## tetragonal AgZn2AlSe4 [I-42m, no. 121], vacancy on the Ag sublattice
HSE06 hybrid DFT results
remark: further charges may be stable
(−/+) thermodynamic transition level above the valence band edge: 0.19 eV
(−/+) thermodynamic transition level below the conduction band edge: 2.02 eV

## Ga7Te10 [R32], (01-12) surface, ending in 2 Ga over Te, from the bulk band edges
r2SCAN+rVV10 results
E_vac − E_CBM: 3.72 eV